Compound & Symmetry & Functional & Remark & Energy of formation [eV/atom] \\
\hline
Mg$_4$Pt$_2$GaGe & P$\bar{6}$m2 & DFT (PBEsol) & - & -0.63 \\
Sc$_5$PtIn$_4$ & P4/mmm & PET-OMat-S (machine-learned potential) & - & -0.61 \\
Cd$_2$BiSbO$_6$ & R3 & DFT (PBEsol) & - & -1.27 \\
SrLa$_4$ & I4/mmm & DFT (PBEsol) & - & 0.05 \\
HfZrAl$_3$ & C2 & DFT (PBEsol) & - & -0.48 \\
Sr7CaRu4Ga4 & R3m & PET-OMAD-S (machine-learned potential) & - & -0.19 \\
Sr$_4$Pt$_2$Cd$_6$Al$_5$Ga$_3$ & Fmm2 & r2SCAN meta-GGA & - & -0.41 \\
Hf4Ti2SiGe3 & Cm & DFT (PBEsol) & - & -0.67 \\
MnNiSe$_3$ & R$\bar{3}$ & rMS-RPBEl & doubtful: it includes the strain energy of another functional's geometry & -0.27 \\
ZrOTe & P4/nmm & DFT (PBEsol) & doubtful: it includes the strain energy of another functional's geometry & -2.19 \\
LaAlS$_3$ & R$\bar{3}$c & rSCAN & - & -1.82 \\
Cu$_2$ZnCdGa$_2$S$_6$ & P1 & DFT (PBEsol) & - & -0.63 \\
Hf$_3$Zr$_2$CN$_4$ & I4/mmm & HSE06 hybrid DFT & doubtful: it includes the strain energy of another functional's geometry & -1.68 \\
WCo$_8$ & I4/mmm & HSE06 hybrid DFT & - & 0.00 \\
La$_3$InSn$_3$ & C2/m & HSE06 hybrid DFT & doubtful: it includes the strain energy of another functional's geometry & -0.83 \\
Pt$_2$AuAg$_3$ & P$\bar{3}$m1 & PET-OMat-S (machine-learned potential) & - & -0.06 \\